Simulation summary

polar Pca2₁ phase of Hf0.5Zr0.5O2 with 3.12 cat.% Ca and compensating vacancies on 1.56% of O sites, (111)-oriented film, ε = -2% (biaxial), one Zr16Hf15CaO63 special quasirandom structure, monodomain, x1 along the long cell axis, x3 along P referenced to fluorite by DFT-r2SCAN (remark: not checked against measurements) -> piezoelectric stress constant e33 -1.61 C m⁻², piezoelectric stress constant e31 -1.11 C m⁻², piezoelectric stress constant e32 -1.72 C m⁻², piezoelectric stress constant e15 -0.14 C m⁻², piezoelectric stress constant e24 0.69 C m⁻²
low-density amorphous InGaZnO4 (5.53 g/cm³), Ga atom (bonded to 4 O; 3.64 Å from the defect) at an O vacancy (charge +2; the missing O was bonded to 2 In and 1 Ga; nearest metals In at 2.2 Å, Ga at 2.3 Å, In at 2.4 Å, In at 3.3 Å and Ga at 3.6 Å) by HSE06 on r2SCAN geometries (remark: such values missed their lab check; a learned potential made the glass) -> quadrupole interaction constant C_Q of the ⁷¹Ga nucleus 18.4 MHz
clean CoSi2(111) surface with Si–Co–Si trilayer termination, Si atom (in Cl2Si; bonded to 2 Cl, and to Co and Si of the surface) of reacted SiHCl3 (split into Cl2Si (on Co and Si), H (on Si) and Cl (on Co and Si)), at a coverage of 0.91/nm² by r2SCAN+rVV10 (remark: other products may be lower) -> d(Si–Cl) 2.06 angstrom, distance from adsorbate Si to the bonded surface Co atom 2.17 angstrom, d(Si–Si) to the surface 2.46 angstrom, z − z(top heavy atom of the adsorbate-free surface) 1.7 angstrom
clean Mo(110) surface, MoCl5 adsorbed on a full inhibitor layer of trimethoxy(phenyl)silane (bound by SiPh(OMe)3 → SiC9H13O3* + ½ H2; 1.3 per nm²), in-plane cell area 1.54 nm² by transition-state theory on rev-vdW-DF2//r2SCAN+rVV10 (remark: not checked against measurements; with estimated vibrations) -> molecular desorption activation energy from the local Arrhenius slope at 400 °C 3.21 eV, log10 of the rate coefficient for molecular desorption in s⁻¹ at 250 °C -12.9, log10 of the rate coefficient for molecular desorption in s⁻¹ at 400 °C -6.0, log10 of the rate coefficient for molecular desorption in s⁻¹ at 550 °C -1.6